A 2D form of VTe2 was studied in PBEsol (remark: doubtful), where its average DOS within approximately ±0.2 eV of the Fermi level equals 0.676 states/eV per atom and its maximum atom-resolved spin moment equals 0.625 μ_B.
Within MACE-MPA-0 (machine-learned potential), Zr5NbC3N3 (space group P3m1) is found to have a VRH shear modulus G of 161.9 GPa, a Young's modulus E in the Hill approximation of 402.0 GPa, a second-order elastic constant C11 of 473.3 GPa, a second-order elastic constant C12 of 153.4 GPa, a second-order elastic constant C13 of 156.2 GPa and a second-order elastic constant C33 of 455.7 GPa.
MgAg6Zn (space group P4/mmm, tetragonal) was studied in LDA, where its cell volume per atom equals 15.9 Å3/atom.
Within PBE+D3(BJ), InGa3Se3S (space group P3m1, trigonal) ((0001)-plane biaxial strain: +1.6%, cell clamped out of plane) is found to have a mean NN distance of 2.505 Å, a distance from selenium to the closest atom in its first coordination shell of 2.496 Å and a first-shell Se bond distance (max.) of 2.622 Å.
MnFe2 (space group C2/m, monoclinic) (uniaxial [100] strain of -2.25%, laterally clamped) was studied in PBEsol (remark: doubtful), where its net spin moment equals 0.00 Bohr magnetons per atom.
Within PBEsol, Pd3PtNi8 (space group C2/m, monoclinic) is found to have an average DOS within approximately ±0.4 eV of the Fermi level of 1.499 states/eV per atom, a spin polarization P close to the Fermi level of -58.81 % and a maximum atom-resolved spin moment of 0.778 μ_B.
rock-salt HfC (space group Fm-3m, cubic) ((001)-plane biaxial strain: +2%, cell clamped out of plane) was studied in PBE+SOC, where its average DOS within approximately ±0.2 eV of the Fermi level equals 0.138 states/eV per atom.
Within r2SCAN, Cd2Sn2AsP3 (space group P1, triclinic) is found to have an a-axis length of 5.971 Å, a cell length b of 6.001 Å, a lattice parameter c of 7.209 Å, a density ρ of 4.994 g/cm³ and a mean NN distance of 2.548 Å.
Ni2ZrTiO6 (space group R3) was studied in LDA, where its net spin moment equals 0.40 Bohr magnetons per atom.
Mn2FeO3 (space group P2/m) (-0.75% biaxial strain in the (001) plane) was studied in MACE-MPA-0 (machine-learned potential), where its ΔE vs. the undeformed cell equals 1.148 meV per atom and its half-trace of the in-plane stress tensor (compression negative) equals -2.139 GPa.
Ca5ZnO6 (space group P-6m2) (+3% biaxial strain in the (0001) plane, other dimensions held) was studied in HSE06@PBE, where its theoretical minimum direct band gap equals 3.840 eV.
In4AlSb5 (space group R3m, rhombohedral) was studied in optB88-vdW, where its E_form equals -0.13 eV per atom.
SiO2 (space group Imma) (+1.6% biaxial strain in the (100) plane) was studied in revPBE+D3(BJ) (remark: doubtful), where its hole conductivity effective mass (directional harmonic mean) equals 1.888 m₀.
Ti2Mo2CN3 (space group P3m1) was studied in PET-OMat-S (machine-learned potential), where its lowest optical phonon frequency at Γ (imaginary shown as negative) equals 107.7 cm⁻¹.
Within AM05, Li2NbBiSe6 (space group R-3) is found to have an average DOS within approximately ±0.2 eV of the Fermi level of 0.740 states/eV per atom.
Within GW (G0W0@LDA), AlB2P2Sb (space group P3m1, trigonal) is found to have a theoretical minimum direct band gap of 1.089 eV.
Within PBEsol, NbTi3Si2Ge2 (space group Pmmm, orthorhombic) is found to have a cell volume per atom of 15.2 Å3/atom.
Within PBEsol, Mg4ZrHfO8 (space group C2/m) is found to have a cell volume per atom of 11.7 Å3/atom.
Nb2CN (space group R-3m) (+1.5% biaxial strain in the (10-10) plane, other dimensions held) was studied in PBEsol, where its mean NN distance equals 2.198 Å, its distance from nitrogen to the closest atom in its first coordination shell equals 2.278 Å and its first-shell N bond distance (max.) equals 2.301 Å.
Within LDA, a 2D form of SnSTe (biaxially strained in plane by +0.5%) (remark: doubtful) is found to have an E_vac − E_F of 6.01 eV.
NaZnF3 (space group Pnma, orthorhombic) was studied in r2SCAN, where its electron effective mass m* equals 0.50 m₀.
TiV4Si3 (space group I4/mcm, tetragonal) was studied in r2SCAN, where its cell volume per atom equals 13.2 Å3/atom.
Within PBE, Ga6AlP7 (space group R3m, rhombohedral) (+2% uniaxial deformation along [11-20]) is found to have a theoretical bandgap of 1.43 eV.
Within PBE, Ge5Si2C (space group P3m1) (+3% uniaxial strain along [11-20]) is found to have an average DOS within approximately ±0.2 eV of the Fermi level of 0.076 states/eV per atom.